DFT results

amorphous SiO2 with 4.1 OH per 100 Å² of surface, MoOF4 adsorbed on a full inhibitor layer of (dimethylamino)trimethylsilane (bound by SiMe3(NMe2) + H* → SiC3H9* + C2H7N; 2.8 per nm²), less one molecule per cell,, surface cell area 1.45 nm² by transition-state theory on ωB97M-V//r²SCAN+rVV10 (remark: not checked against measurements; one patch of a glass that a learned potential made; the slab has a lower form; with estimated vibrations) → Arrhenius activation energy of molecular desorption (400 °C) 0.79 eV, log10 of the rate constant of molecular desorption in s⁻¹ (250 °C) 9.4, log10 of the rate constant of molecular desorption in s⁻¹ (400 °C) 11.2, log10 of the rate constant of molecular desorption in s⁻¹ (550 °C) 12.2